Calculated properties

crystal & space group & system & method & energy of substitution [eV] \\
\hline
indium gallium selenide InGaSe$_2$ & R3m, #160 & substitutional Te on the Se site (next to 3 In), sublattice concentration 1/14 & PET-MAD-S 1.6+D3(BJ) (machine-learned potential) & 0.65 \\
indium gallium arsenide InGa$_2$As$_3$ & P3m1, #156 & substitutional C on the As site (site 5 of 6), sublattice concentration 1/18 & PET-OMat-S+D3(BJ) (machine-learned potential) & 2.13 \\